Compound	Space group	Method	Remark	Result
AgZrNS	Pmmn, no. 59	hybrid DFT (HSE06)	-	calculated minimum direct band gap 2.41 eV; bandgap calculated with spin–orbit coupling (SOC) 2.27 eV
Cu5MnO4	C2/m, no. 12	r2SCAN+U	the magnetic order is undecided	total magnetic moment per atom 0.00 Bohr magnetons per atom